Computed values

formula & space group & system & method & remark & result \\
\hline
amorphous In-Ga-Zn oxide (In:Ga:Zn = 1:2:1) & - & Ga atom (with a share of the trapped electrons; neighbours O at 1.87, 1.94 and 1.99 Å; nearest metal Ga at 2.57 Å; 1.54 Å from the defect) at an O vacancy (charge 0; the missing O was bonded to 1 In and 2 Ga; nearest metals Ga at 1.4 Å, Ga at 1.5 Å, In at 3.3 Å, In at 3.4 Å and Ga at 3.5 Å) & LAK on r2SCAN geometries & such values missed their lab check; a learned potential made the glass; includes a lasting rearrangement of the glass & C_Q (e²qQ/h) of ⁷¹Ga -25.2 MHz; electric field gradient asymmetry parameter 0.43 \\
rutile GeO$_{2}$:Sb (P42/mnm) with Sb_Ge on 6.25% of Ge sites, 2.2×10²¹ cm⁻³ & - & neutral dopants arranged periodically, fixed undoped r2SCAN cell, without spin-orbit interaction & r²SCAN & the same calculation in HSE06 missed its lab check & m$_{opt}$,∥c (undoped host, RBA, matched electron concentration) 0.492 m₀; m$_{opt}$,⊥c (undoped host, RBA, matched electron concentration) 0.597 m₀ \\
water attack on the SiN_x model cluster Si(NH$_{2}$)$_{3}$-NH$_{2}$ in the aqueous phase with rupture of the Si–N bond & - & associative mechanism, in pure water, 4 extra water molecules treated explicitly & r2SCAN-D4/SMD//B3LYP-D4 & this method missed its lab check; ωB97M-V's Si-N barriers are far below those from measured etch rates & ΔG‡(25 °C, largest rise from reactants or any earlier minimum) 62.2 kJ/mol; log10 k (Eyring, per bond, k in s⁻¹, 25 °C, pure water) 1.9 \\
*CH$_{3}$CH$_{2}$I → *CH$_{3}$CHI + *H on CO*-precovered Mo(110), 10.7 CO* nm⁻² & - & lateral cell area: 1.12 nm² & r2SCAN+rVV10//rev-vdW-DF2 & the same calculation in rev-vdW-DF2 missed its lab check on clean surfaces' barriers; the clean surface's value is doubtful & ΔE$_{TS}$ relative to the clean surface (gas-phase reference for both) 2.15 eV \\
TaSi$_{2}$ & P6$_{2}$22 & suspended 0.83 nm diameter [2$\bar{1}$$\bar{1}$0]-oriented nanowire, 18 atoms per unit cell, composition Ta$_{6}$Si$_{12}$ & RPBE on rescaled r2SCAN geometries & not checked against measurements; partly reconstructed from the ideal cut & formation energy per atom relative to the parent bulk crystal at 0 K 0.804 eV/atom; surface excess energy based on nominal area at 0 K 1.82 J m⁻² \\
corundum (Al$_{2}$O$_{3}$) & - & Si–C complex (Si$_{\mathrm{Al}}$–C$_{\mathrm{O}}$), ground-state structure at each charge state q & DD-r2SCAN & the supercell may bias an open shell's anisotropy; not checked against measurements & lowest principal value of the force dipole tensor at defect charge q = 0 (positive when it dilates the crystal) -0.1 eV; intermediate eigenvalue of the elastic dipole tensor in charge state 0 (positive for lattice expansion) 5.7 eV; largest principal value of the elastic dipole tensor in charge state 0 (positive for lattice expansion) 8.6 eV \\
CH3CCCCH2 adsorbed on Al/Rh-terminated RhAl(110) precovered with 4.9 AlCl per nm² & - & 1.01 nm² cell & RPBE//rev-vdW-DF2 & the same calculation in rev-vdW-DF2 missed its lab check on clean surfaces; an adsorbed state may be short-lived & formation energy ΔE$_{f}$ with respect to gaseous CH$_{4}$ and H$_{2}$ 8.76 eV; change in adsorbate binding energy from the clean surface (positive = weakened, negative = strengthened) 1.49 eV \\
monoclinic HfO2 & P21/c & La on Hf's site next to Ta on Hf's site, charge -1, spin 1/2, about C1 symmetry, nucleus: La with 7 O at 2.25 to 2.45 Å, part of the defect, 3.35 Å from the atom with the most spin & HSE06 & hardly checked against measurements for such a metal; the isotropic part lacks core polarization & eigenvalue of the ¹³⁹La hyperfine interaction tensor with the smallest absolute value -0.08 MHz; principal ¹³⁹La hyperfine coupling of second-largest magnitude 0.27 MHz; eigenvalue of the ¹³⁹La hyperfine interaction tensor with the largest absolute value 1.58 MHz \\
a regular Al-O bond near the interface of amorphous Al2O3 on amorphous SiO2 & - & 0.6 Å into the amorphous Al2O3 from interface 1, total charge 0, reaction: among the atoms of Al-O + HF, a step that breaks Al-O, Al-O, Al-F and O-H and forms Al-F, Al-F, O-H and O-H & r²SCAN & one path at one site in one model; a more direct path may be much lower; not checked against measurements & saddle-point energy relative to the neutral site and HF at infinite separation 1.38 eV \\
regular Ga-O bond in the near-interface region of SiO$_{2}$ on the polar surfaces of GaN & - & 0.0 Å into the GaN from interface 1, the Ga face, (0001), of GaN against SiO2, total charge 0, reaction: Ga-O + H2O → Ga-OH + H-O & r²SCAN & one path at one site in one model; the end is hardly a minimum; not checked against measurements & final-state energy, E$_{FS}$, with the bare neutral site and H$_{2}$O in the gas phase as the energy zero -1.36 eV \\
AlGaSb$_{2}$ & P$\bar{4}$m2 & Li at the Ga position, alloy with an ordered atomic arrangement & DD-RSH-CAM & spin-orbit coupling matters here, and is left out; may be too deep & E(−1/−2) - E$_{VBM}$ 0.47 eV; E$_{CBM}$ - E(−1/−2) 0.69 eV \\
amorphous phase of GeS$_{2}$ & - & reaction S-S + HBr → S-Br + H-S of one molecule with one S-S bond, at the bond with the lowest-energy activated complex found & PBE0-D3(BJ) on r2SCAN+rVV10 geometries & barely checked against measurements; a learned potential made the glass; probably about 0.2 eV too low, to judge by coupled cluster on molecules & E$_{a}$ (from the molecule's lowest state next to the bond) 1.26 eV \\
reactant complex of the gas-phase abstraction Rh(EtCp)(CO)2 + Cl → Rh(cyclo[C(CH2CH2)CHCHCHCH])(CO)2 + HCl & - & total electron spin 1/2 & ωB97X-D3(BJ) & - & r(C–H) of the scissile bond 1.10 angstrom; Mayer bond order of the C–H bond broken in the reaction 0.97; distance between the Cl and H atoms that become bonded in the reaction 2.93 angstrom; Mayer bond order for the chlorine–hydrogen bond established in the course of the reaction 0.00 \\
W on Ga's site with added H near the interface of amorphous Al2O3 on amorphous InGa3Zn2O8 & - & 6.4 Å into the amorphous InGa3Zn2O8 from interface 1 & r²SCAN & one site in one model; includes a wider rearrangement of the stack; an unsure charge correction; not checked against measurements & hydrogen binding energy with respect to interstitial H 5.5 Å into amorphous InGa$_{3}$Zn$_{2}$O$_{8}$ (positive = bound), Fermi level at the valence-band maximum of amorphous InGa$_{3}$Zn$_{2}$O$_{8}$ 0.23 eV; hydrogen binding energy with respect to interstitial H 5.5 Å into amorphous InGa$_{3}$Zn$_{2}$O$_{8}$ (positive = bound), Fermi level in the middle of the amorphous InGa$_{3}$Zn$_{2}$O$_{8}$ band gap 0.23 eV; binding energy of H relative to interstitial H at 5.5 Å into the amorphous InGa$_{3}$Zn$_{2}$O$_{8}$, positive for bound, E$_{F}$ at the a-InGa$_{3}$Zn$_{2}$O$_{8}$ CBM 0.23 eV \\
the aqueous oxidation of the Si-Ge bond of SiH2(GeH3)-GeH3 (a cluster model of SiGe) by H2O2 & - & 1 further explicit water, etchant at 1 mol/L, one-step oxidation & LC-ωPBE-D3(BJ)/SMD//B3LYP-D4 & this method missed its lab check; ωB97M-V's barriers for Ge and SiGe are far above those from measured etch rates & ΔG‡(25 °C, largest rise from reactants or any earlier minimum) 149.7 kJ/mol; log10 k (Eyring, per bond, k in s⁻¹, 25 °C, 1 M etchant) -13.4 \\
amorphous In-Zn-O with In:Zn = 1:2 & - & O atom (bonded to 1 In and 3 Zn at 1.95 to 2.18 Å), defect-free, melt-quenched sample 5 & r²SCAN & such values missed their lab check; a learned potential made the glass & C_Q(¹⁷O) 2.03 MHz; electric field gradient asymmetry parameter 0.67 \\
H diffusion along the Σ3 (111)[1-10] symmetric tilt grain boundary in bcc W & - & - & r²SCAN & this method missed its lab check & excess energy of H on a substitutional site over the most favorable H configuration there 1.62 eV; interstitial H energy relative to the most stable H site there 0.00 eV \\
transfer of one hydrogen atom from H$_{2}$O$_{2}$* to the surface, leaving OOH*, on Rh(111) initially covered with 1.9 EtCp groups/nm² & - & lateral cell area: 1.57 nm² & harmonic transition-state theory on rev-vdW-DF2 & this method missed its lab check on clean surfaces' barriers; may be too fast, as any rise to the separated fragments isn't counted; a reactant or product has no intact minimum & log10 of the forward rate coefficient in s⁻¹ at 200 °C 9.1; log10 of the forward rate coefficient in s⁻¹ at 300 °C 9.7; log10 of the forward rate coefficient in s⁻¹ at 400 °C 10.2 \\
amorphous Ga-Zn-O with Ga:Zn = 1:1 & - & random O atom, no defects & r2SCAN with half a core hole & such values missed their lab check; a learned potential made the glass & arithmetic mean of the oxygen K-edge onsets of 64 sites (defined at 0.25 Mb, 1 eV spectral broadening, energy axis calibrated with the measured ZnO peak) 532.49 eV; onset energy E$_{onset}$ of the O K absorption edge at 0.25 Mb (smallest of 64 site values, 1 eV broadening, calibrated against the measured ZnO peak) 531.51 eV; maximum O K-edge absorption onset over 64 sites (cross-section threshold 0.25 Mb, 1 eV broadening, calibrated to the measured ZnO peak) 533.23 eV; SD (1σ) of the O K-edge XANES onset energy over 64 sites 0.38 eV; mean O K-edge onset energy of the 27 sites coordinated by 2 Ga and 1 Zn (at a cross section of 0.25 Mb, 1 eV broadening, aligned to the experimental ZnO peak) 532.62 eV; mean O K-edge onset energy of the 5 sites coordinated by 2 Ga and 2 Zn (at a cross section of 0.25 Mb, 1 eV broadening, aligned to the experimental ZnO peak) 532.61 eV \\
GeO$_{2}$ film on the Ge(001) substrate & - & Ge atom (bonded to 3 O at 1.75 to 1.79 Å; 0.0 Å from the defect's centre; 3.6 Å into the amorphous GeO2 from the interface) at a Ge dangling bond (backed by three O) (charge 0; spin moment 1 μB; 3.6 Å into the amorphous GeO2 from the interface) in a stack & HSE06 & one small model of the interface & net charge on Ge from ground-state IAO population analysis 1.24 e \\
GaP & F$\bar{4}$3m & substitutional O on the P site at the Ga-core 30° Shockley partial, Burgers vector 1/6⟨112⟩, line along ⟨110⟩, glide plane (111), core structure: glide set, with its core atoms paired along the line, one defect per 15.4 Å of line & HSE06 on r2SCAN geometries & not checked against measurements & most stable charge state at the dislocation core with the Fermi level at mid-gap 1 e; thermodynamically stable defect charge state in bulk, midgap Fermi level 1 e; ε(+1/0) − E$_{VBM}$ in the bulk 1.39 eV; ε(0/-1) − E$_{VBM}$ in the bulk 1.48 eV \\
sinoite (Si$_{2}$N$_{2}$O) & - & F–Al complex (F$_{\mathrm{O}}$–Al$_{\mathrm{Si}}$), charge 0, C1 symmetry, atom: the defect's F, with 1 Si and 1 Al as neighbours & r²SCAN & - & on-site IFC along the stiffest principal axis (rest of the lattice fixed) 23.2 eV/Å²; intermediate principal value of the onsite force-constant tensor Φ$_{ii}$ (all other atoms clamped) 5.45 eV/Å²; on-site force constant along the softest direction (all other atoms fixed) 3.36 eV/Å² \\
bare (100) facet of MgO & - & reaction Mg* + 2 HCl(g) + THF(g) → Mg vacancy holding 2 H + MgCl2(THF)(g) at a top Mg atom (originally bonded to 5 O), A = 1.41 nm² per surface cell & rev-vdW-DF2//r2SCAN+rVV10 & not checked against measurements & energy change of the overall reaction per etched atom -0.19 eV \\
hydroxylated m-ZrO$_{2}$(001) slab with 7.5 bridge-bonded OH per nm² of surface & - & C atom (in C5H7O2; bonded to H and 2 C) of reacted acetylacetone (enol) (split into C5H7O2 (on Zr) and H (on O)), adsorption density 0.93 nm⁻² & r2SCAN ΔSCF on r2SCAN+rVV10 geometries & its lab check passed, but had no case like this; other products may be lower & C 1s binding energy (referenced to the vacuum level of the adsorbate-free surface, calibrated to one measured line) 288.95 eV \\